Computed values

hexagonal In2SeS (space group P-6m2) | vdW-DF-C09 | compression modulus: 35 GPa
wurtzite BeO (space group P63mc) | DFT (PBE) | compression modulus: 209 GPa [observed: bulk modulus = 224.4 GPa (wurtzite, 298 K, adiabatic, Hill average from single-crystal constants, ultrasonic pulse)]
rhombohedral BiSb7 (space group R3m) | DFT (LDA) | compression modulus: 47 GPa
tetragonal Ba3Zr2Te7 (space group I4/mmm) | MACE-MPA-0 (machine-learned potential) | compression modulus: 41 GPa